First-principles data

- trigonal KMg$_2$S$_4$Sc in P-3m1, gap: G0W0: the Bethe-Salpeter equation (on r²SCAN's bands, from G0W0's gap), with any spin-orbit correction first bright exciton energy with spin-orbit correction 3.96 eV
- monoclinic Dy$_2$MgO$_6$Ti in P2$_1$/c, gap: G0W0: derived from HSE06, and from the Bethe-Salpeter equation (on r²SCAN's bands, from G0W0's gap), with any spin-orbit correction first bright exciton energy with spin-orbit correction 4.81 eV
- orthorhombic NaSbO$_2$ (sodium antimonite) in Pca2$_1$, gap: G0W0: derived from HSE06, and from the Bethe-Salpeter equation (on r²SCAN's bands, from G0W0's gap), with any spin-orbit correction first bright exciton energy with spin-orbit correction 4.40 eV
- tetragonal AgAlMg$_2$S$_4$ in I-42m: the Bethe-Salpeter equation (on r²SCAN's bands, from G0W0's gap), with any spin-orbit correction first bright exciton energy with spin-orbit correction 4.12 eV
- Nd2AlTiO5N in P21/m, gap: G0W0: derived from HSE06, and from the Bethe-Salpeter equation (on r²SCAN's bands, from G0W0's gap), with any spin-orbit correction first bright exciton energy with spin-orbit correction 3.33 eV
- cubic Cs$_2$INdO$_6$ in Fm-3m, gap: G0W0: derived from HSE06, and from the Bethe-Salpeter equation (on r²SCAN's bands, from G0W0's gap), with any spin-orbit correction first bright exciton energy with spin-orbit correction 4.35 eV
- tetragonal In$_2$O$_6$Sr$_3$ in I4/mmm, gap: G0W0: the Bethe-Salpeter equation (on r²SCAN's bands, from G0W0's gap), with any spin-orbit correction first bright exciton energy with spin-orbit correction 3.35 eV
- tetragonal HfO$_6$Ti$_2$ in I4$_1$/amd, gap: G0W0: derived from HSE06, and from the Bethe-Salpeter equation (on r²SCAN's bands, from G0W0's gap), with any spin-orbit correction first bright exciton energy with spin-orbit correction 3.77 eV
- Nd$_{2}$ScInO$_{6}$ in P31m, gap: G0W0: derived from HSE06, and from the Bethe-Salpeter equation (on r²SCAN's bands, from G0W0's gap), with any spin-orbit correction first bright exciton energy with spin-orbit correction 4.34 eV
- cubic BaInO$_6$ScW in F-43m: derived from HSE06, and from the Bethe-Salpeter equation (on r²SCAN's bands, from G0W0's gap), with any spin-orbit correction first bright exciton energy with spin-orbit correction 2.17 eV
- Li3NbO4 in I-43m, gap: G0W0: derived from the Bethe-Salpeter equation (on r²SCAN's bands, from G0W0's gap), with any spin-orbit correction first bright exciton energy with spin-orbit correction 5.47 eV
- rhombohedral Ba$_4$Bi$_2$O$_{12}$TaY in R3: derived from HSE06, and from the Bethe-Salpeter equation (on r²SCAN's bands, from G0W0's gap), with any spin-orbit correction first bright exciton energy with spin-orbit correction 2.24 eV